Simulation summary

| crystal | symmetry | system | theory | remark | work function [eV] |
|---|---|---|---|---|---|
| ScInN<sub>2</sub> | C2/m | (1 0 0) surface plane, 14.5 Å film | rev-vdW-DF2 | - | 4.15 |
| tetragonal LaC<sub>2</sub> | - | (0 0 1) surface plane, 13.1 Å film | DFT (LDA) | - | 4.28 |
| PtSSe | - | N<sub>S</sub> center in a sheet, 1 in 12 | DFT-PBE | doubtful | 5.45 |
| Hf2CoAuSn2 | R3m | (11-20) surface, 6.6 Å film | DFT-PBEsol | - | 4.51 |